DFT results

Calculations on orthorhombic Hf₃AlP (Cmcm) with r2SCAN yield a formation energy of -0.71 eV atom⁻¹.